Calculated properties

We ran HSE06 on Co1 O6 Pd2 (P3̄1m) and found that its magnitude of the largest Co magnetic moment within atomic spheres is 1.07 Bohr magnetons.

When Au2 Ba1 Bi1 Sn1 (I4̄m2) is calculated with r2SCAN+rVV10, the (ρλ)_max (worst transport axis) is 32.9 ×10⁻¹⁶ Ω m².

When Br2 Cl4 K2 Nb1 (C2/m) is calculated with r2SCAN+rVV10, the Nb–Cl nearest-neighbor distance is 2.41 Å, the Nb–Br nearest-neighbor distance is 2.60 Å and the K–Cl nearest-neighbor distance is 3.30 Å.

We ran r2SCAN on Ta2Fe3Pt4 (C2/m) and found that its DOS at the Fermi level (SOC included) is 0.53 per eV per atom and its cohesive energy with SOC is 5.96 eV per atom.

We ran r2SCAN on Al1 Ir1 Sc4 Zn2 (R3̄m) and found that its reflectivity (450 nm) is 44 %, its reflectivity (550 nm) is 52 %, its reflectivity (633 nm) is 54 % and its reflectivity (650 nm) is 54 %.

We ran r2SCAN+U on Ba1 Nb1 O8 V2 (P3̄m1) and found that its local magnetic moment on Nb is 0.21 Bohr magnetons and its local magnetic moment on V is 0.26 Bohr magnetons.

When F6 Li1 Mo1 Tl2 (Fm3̄m) is calculated with r2SCAN+U, the formation energy is -2.57 eV per atom.

We ran r2SCAN+U on Co3 O13 P3 Sr1 (P2₁/m) and found that its second-order elastic constant C11 is 109 GPa, its second-order elastic constant C12 is 60.3 GPa, its second-order elastic constant C13 is 66.1 GPa, its second-order elastic constant C22 is 222 GPa, its second-order elastic constant C23 is 83.0 GPa and its second-order elastic constant C33 is 177 GPa.